DFT results

Compound  Space group  Case  measured  Theory  Remark  Enthalpy of formation [eV per atom]
ordered PtSi0.25Ge0.75  I4mm, tetragonal  -  -  rSCAN  doubtful: it includes the strain energy of another functional's geometry  -0.41
InVO3  R3c, rhombohedral  -  -  DFT (LDA)  doubtful: it includes the strain energy of another functional's geometry  -2.23
Al2AsPO8  I-4, tetragonal  -  -  PBE+D3  -  -2.19
NaYSeS  Cm, monoclinic  -  -  rVV10  doubtful: it includes the strain energy of another functional's geometry  -1.88
Li2ZnSi3  P3m1, trigonal  -  -  SevenNet-l3i5 (machine-learned potential)  -  -0.12
BAl3Sb2As2  Amm2, orthorhombic  -  -  DFT-PBEsol  -  0.01
Sn3SiGe2O12  P2, monoclinic  -  -  r2SCAN+D3(BJ)  doubtful: it includes the strain energy of another functional's geometry  -1.83
ordered W0.5Mo0.5N  Pnnm, orthorhombic  -  -  DFT-PBEsol  doubtful: it includes the strain energy of another functional's geometry  -0.71
ordered AlP0.5Sb0.375As0.125  R3m, rhombohedral  -  -  PW91  doubtful: it includes the strain energy of another functional's geometry  -0.41
Mo2WO9  Cmmm, orthorhombic  -  -  DFT-PBE  -  -1.94
skippenite (Bi2Se2Te)  R-3m  sheet, 1 layer  -  PBE+D3(BJ)  -  -0.24
HfSnZr2O8  -  sheet  -  SevenNet-0+D3(BJ) (machine-learned potential)  -  -2.72
C11b tungsten disilicide  -  -  formation enthalpy -92.9 kJ/mol (tetragonal)  r2SCAN+SOC  doubtful: it includes the strain energy of another functional's geometry  -0.29
ZrO2  P42/nmc  -  ZrO2 (phase not stated): formation enthalpy -1101.3 kJ/mol (298 K)  DFT-PBEsol  -  -3.54
ZrSiC2  R3m  -  -  DFT-PBEsol  doubtful: it includes the strain energy of another functional's geometry  0.01
ordered Zn2Sn0.5Si0.5O4  F-43m, cubic  -  -  vdW-DF-cx  -  -1.81